DFT results

| Compound | Functional | Remark | Result |
|---|---|---|---|
| reaction MoCp2Cl2* + Al(CH3)3* → MoCp2Cl* + Al(CH3)3Cl* on Mo(110) | rev-vdW-DF2 | the barrier may be far too high, as the path may not begin at the reactant's lowest pose; DFT didn't follow the whole path | TS Mo···Cl distance (bond cleavage) 2.53 Å; Cl-Al separation at the saddle point for the nascent bond 4.47 Å; magnitude of the TS imaginary frequency with the slab atoms held fixed 13 cm⁻¹; zero-point energy correction to the forward activation energy 0.03 eV |
| conversion of MoCl4* and H* into MoCl3* and HCl* over the silicon-terminated (10-11) facet of hexagonal MoSi2 | rev-vdW-DF2 | the surface itself rearranges; the saddle is only one stage's, and another may be higher; DFT didn't follow the whole path | TS Mo···Cl distance (bond cleavage) 2.60 Å; Cl-H separation at the saddle point for the nascent bond 1.55 Å; magnitude of the TS imaginary frequency with the slab atoms held fixed 687 cm⁻¹; q_Bader(ads) at the TS -1.07 e; zero-point energy correction to the forward activation energy -0.09 eV |